Calculated properties

compound; case; theory; remark; result
stepped Si(001)-(2×1) with nonrebonded SB steps, H-terminated except at the reaction site; reaction SiH3CH3(g) → SiH3* + CH3* (dissociative adsorption) at two neighbouring atoms of a step's edge (bare Si and bare Si), in-plane supercell area 4.73 nm²; rev-vdW-DF2//r²SCAN+rVV10; "not checked against measurements; its electronic state is in doubt"; pre-reaction adsorption energy, negative when bound -0.28 eV
2×1-reconstructed clean Si(001); "reaction SnH4(g) → SnH3* + H* (dissociative adsorption; SnH3 goes to the Ge atom and H to the Si atom) at the two atoms of one dimer (bare Si and bare Ge), in-plane supercell area 2.36 nm²"; rev-vdW-DF2//r²SCAN+rVV10; not checked against measurements; "pre-reaction adsorption energy, negative when bound -0.63 eV; E_rxn (product vs. separated reactants) -2.02 eV"
alpha-cristobalite SiO2 (101) surface, single silanol coverage 4.9 /nm²; "reaction O-SiH(NMe2)2* + O3 → O-Si(NMe2)2(OOOH)* (oxidant's insertion; following O-H* + SiH(NMe2)3 → O-SiH(NMe2)2* + HNMe2; the grafted Si is bonded to one O of the surface), in-plane supercell area 1.63 nm²"; HSE06-D3(BJ)//r²SCAN+rVV10; not checked against measurements; "pre-reaction adsorption energy, negative when bound -0.26 eV; E_rxn (product vs. separated reactants) -3.73 eV; reaction energy at the most stable site found, from separated reactants to product -3.83 eV"
β-Si3N4(0001) with 6.0 NH2 and 6.0 NH per nm²; "reaction N-H* + Ru(EtCp)(dmpd) → N-Ru(EtCp)* + Hdmpd (first ligand exchange; dmpd = 2,4-dimethylpentadienyl), 1.50 nm² cell"; HSE06-D3(BJ)//r²SCAN+rVV10; not checked against measurements; "pre-reaction adsorption energy, negative when bound -0.80 eV; reaction energy from separated reactants to separated products 1.18 eV; energy change from the separated reactants to the separated products, at the energetically preferred site found 1.06 eV; energy change from separated reactants to products still adsorbed on the surface 0.69 eV; desorption energy of the volatile product 0.49 eV"